Ni2Bi2S3Se3 (R3)
functional: r2SCAN+rVV10
mass density: 6.593 g/cm³
average nearest-neighbor distance: 2.420 angstrom
lattice parameter along the a axis: 6.311 angstrom
c-axis lattice parameter: 19.02 angstrom
mean bond length between the Bi site and its 4 nearest neighbours: 2.842 angstrom

ordered Mg0.25Zn0.75Te (P63mc, #186)
functional: GGA-PBEsol
mass density: 5.186 g/cm³
average nearest-neighbor distance: 2.648 angstrom
lattice parameter along the a axis: 8.693 angstrom
c-axis lattice parameter: 7.151 angstrom
mean bond length between the Mg site and its 4 nearest neighbours: 2.767 angstrom

ordered Ga0.2Al0.8As (R3m, #160)
functional: GGA-PBEsol
mass density: 4.009 g/cm³
average nearest-neighbor distance: 2.458 angstrom
lattice parameter along the a axis: 4.015 angstrom
c-axis lattice parameter: 49.15 angstrom
mean bond length between the As site and its 4 nearest neighbours: 2.458 angstrom

AlSb (R-3m, #166), 2 GPa
functional: r²SCAN
mass density: 5.647 g/cm³
relative volume variation: -3.172 %
observed: AlSb (cubic, F-43m) at ambient pressure: density 4.26 g/cm³ (298 K)